DFT results

Adsorbed atomic O on the (111) surface of Cu [Fm-3m] (unreconstructed, with the A step (close-packed, with a square microfacet), on the vicinal (557) surface with terraces 12.4 Å wide, one O per 7.6 Å of step, with O at the step, bonded to 2 Cu of the step's edge and 2 Cu of the step's foot) was studied in r²SCAN+rVV10 on rescaled PBEsol geometries (remark: not checked against measurements), where its ΔE vs. lowest-energy terrace site equals -0.22 eV. the gas-phase reaction Cu(acac) + H2O → Cu(OH) + Hacac (acac: acetylacetonato) was studied in r²SCAN-D4//PBE0-D3(BJ) (remark: not checked against measurements), where its ΔH_rxn at 298 K equals 112.4 kJ mol⁻¹. the gas-phase ion-pair formation e⁻ + RhCp(SMe2) → Rh(SMe2)⁺ + Cp⁻ + e⁻ was studied in PBE0-D3(BJ)//ωB97X-D3(BJ) (remark: not checked against measurements; a ground state's spin is unsure), where its 0 K thermochemical threshold energy equals 7.54 eV. Within scalar-relativistic PBE0, the H–Zr pair (neutral atoms, isolated) (lowest-energy electronic solution found, classical scattering integral over the repulsive part of the pair potential, energy as E_CM) (remark: not checked against measurements) is found to have a diffusion cross section at 100 eV of 1.11 Å², a diffusion cross section at 300 eV of 0.500 Å², a diffusion cross section at 1000 eV of 0.164 Å² and a diffusion cross section at 3000 eV of 0.0518 Å². Within DFT (r2SCAN), Cl at the coincidence interface of Cu(111) with bcc Ta(110) (substituting on the most compressed Cu site, one solute atom per 0.78 nm², matched at 14:10 surface cells, rotated by 10.2°, Ta strained by 3.1% and -2.7%) (remark: not checked against measurements; an idealized interface, with no sites tried inside the Ta) is found to have an energy of the segregated solute minus that of the solute on a substitutional site in bulk Cu of -0.02 eV. A Zn atom (neighbours O at 1.93, 1.95 and 1.99 Å; H at 1.72 Å; nearest metal Zn at 2.85 Å; 1.72 Å from the defect) at an O vacancy holding one H (charge -1; as H on metal; the missing O was bonded to 2 In and 2 Zn; nearest metals Zn at 2.1 Å, In at 2.2 Å, In at 2.3 Å, Zn at 2.3 Å and Ga at 3.4 Å) in amorphous InGaZnO4 of low density (5.24 g/cm³) was studied in LAK on r²SCAN geometries (remark: such values missed their lab check; a learned potential made the glass; it may ionize in a larger cell; metals trap two of the electrons, and in HSE06 such forms are almost never as stable as charge +1), where its ⁶⁷Zn NMR quadrupolar coupling parameter C_Q equals 16.6 MHz and its η (EFG) equals 0.81. Within one-shot HSE06 on r²SCAN+rVV10 orbitals and geometries, an unsupported (011) nanosheet comprising 6 cationic layers of orthorhombic Pca21-ZrO2 (polar axis along c, 3 H2O adsorbed on each surface and 1 H⁺ transferred from the positive to the negative surface per 38 Å² cell) (remark: not checked against measurements) is found to have a γ_surf (mean of both faces, relative to the crystal and free H2O at 0 K) of -0.03 J/m^2, a relative energy (references: bulk monoclinic P21/c and free H2O, 0 K) of 51.4 meV per cation and an E_rel of the parent crystal (reference: bulk monoclinic P21/c) of 62.4 meV per cation. Within r²SCAN+rVV10, a fully strained (unrelaxed in-plane) epitaxial Pd layer on Ir(100) (remark: this method missed its lab check on wetting; this method wrongly makes the bulk metal magnetic) is found to have a wetting energy per atom for monolayer 1 (relative to unstrained bulk metal, negative if wetting is favorable) of -0.55 eV, a ΔE_f (ML 2) per atom vs. unstrained bulk metal of -0.03 eV, a ΔE_f (ML 3) per atom vs. unstrained bulk metal of 0.06 eV and a Δγ = (E_ML/sub − E_sub − N E_bulk)/A of -1.21 J/m^2.